{"compound": "YFeIrSi2", "space_group": "No. 119", "method": "SevenNet-l3i5 (machine-learned potential)", "formation energy [eV per atom]": -0.88}